Calculated properties

At the GGA-PBE level, CdZrO3 (space group R32) shows a formation energy of -2.43 eV/atom.
According to GGA-PBE, ordered Hf0.25Ti0.75S2 (space group P-3m1) (remark: doubtful: it includes the strain energy of another functional's geometry) has a formation energy of -1.33 eV/atom.
According to GGA-PBEsol, ordered Al1.5In0.5CO (space group P3m1) has a formation energy of -0.83 eV/atom.
According to MACE-MPA-0 (machine-learned potential), Cd2ZnMg9O12 (space group C2/m) has a formation energy of -2.40 eV/atom.